DFT results

| compound | symmetry | method | result |
|---|---|---|---|
| NiCoGe | P6$_{3}$/mmc, #194 | r²SCAN | stabilisation energy of spiral magnetic order with respect to the lowest-energy collinear order 0.0 meV per magnetic atom; spin-spiral twist rate q 0 ° per nm; angle away from parallel or antiparallel alignment for the spiral's nearest rotating spins 0.00 degrees |
| MnLiP | Pbam, #55 | r²SCAN | stabilisation energy of spiral magnetic order with respect to the lowest-energy collinear order 6.8 meV per magnetic atom; angle away from parallel or antiparallel alignment for the spiral's nearest rotating spins 65 degrees |
| TiNiSi-type CoMnSi | - | r²SCAN | stabilisation energy of spiral magnetic order with respect to the lowest-energy collinear order 0.0 meV per magnetic atom; spin-spiral twist rate q 0 ° per nm; angle away from parallel or antiparallel alignment for the spiral's nearest rotating spins 0.00 degrees |
| NiZnCdMg$_{4}$O$_{7}$ | R3m, #160 | r2SCAN+U | stabilisation energy of spiral magnetic order with respect to the lowest-energy collinear order 0.9 meV per magnetic atom; spin-spiral twist rate q 281 ° per nm; spin-spiral period 13 Å; angle away from parallel or antiparallel alignment for the spiral's nearest rotating spins 85 degrees |
| WFe$_{6}$O$_{12}$ | R$\bar{3}$, #148 | r²SCAN | stabilisation energy of spiral magnetic order with respect to the lowest-energy collinear order 4.9 meV per magnetic atom; spin-spiral twist rate q 291 ° per nm; spin-spiral period 12 Å; angle away from parallel or antiparallel alignment for the spiral's nearest rotating spins 80 degrees |
| MnFeIn2O6 | R3m | r2SCAN+U | stabilisation energy of spiral magnetic order with respect to the lowest-energy collinear order 9.9 meV per magnetic atom; spin-spiral twist rate q 369 ° per nm; spin-spiral period 10 Å; angle away from parallel or antiparallel alignment for the spiral's nearest rotating spins 62 degrees |
| Lu4Cu4Mn3FeSc4O20 | Pm | r2SCAN+U | stabilisation energy of spiral magnetic order with respect to the lowest-energy collinear order 2.4 meV per magnetic atom; angle away from parallel or antiparallel alignment for the spiral's nearest rotating spins 82 degrees |
| Y3Fe2Co4Si6 | C2/m | r²SCAN | stabilisation energy of spiral magnetic order with respect to the lowest-energy collinear order 0.0 meV per magnetic atom; spin-spiral twist rate q 0 ° per nm; angle away from parallel or antiparallel alignment for the spiral's nearest rotating spins 0.00 degrees |
| RhFeO$_{3}$ | R$\bar{3}$, #148 | r2SCAN+U | stabilisation energy of spiral magnetic order with respect to the lowest-energy collinear order 0.0 meV per magnetic atom; fractional lowering of the spin-twist energy by competing exchange 0.00 %; angle away from parallel or antiparallel alignment for the spiral's nearest rotating spins 0.00 degrees; spin-spiral twist rate q 0 ° per nm |
| CoYSi | P4/nmm, #129 | r²SCAN | stabilisation energy of spiral magnetic order with respect to the lowest-energy collinear order 0.0 meV per magnetic atom; spin-spiral twist rate q 0 ° per nm; angle away from parallel or antiparallel alignment for the spiral's nearest rotating spins 0.00 degrees |
| CaMgV2O4 | R-3m | r2SCAN+U | stabilisation energy of spiral magnetic order with respect to the lowest-energy collinear order 6.9 meV per magnetic atom; spin-spiral twist rate q 384 ° per nm; spin-spiral period 9 Å; angle away from parallel or antiparallel alignment for the spiral's nearest rotating spins 60 degrees |
| YMnNi2Ge2 | P-3m1 | r²SCAN | stabilisation energy of spiral magnetic order with respect to the lowest-energy collinear order 0.0 meV per magnetic atom; spin-spiral twist rate q 0 ° per nm; angle away from parallel or antiparallel alignment for the spiral's nearest rotating spins 0.00 degrees |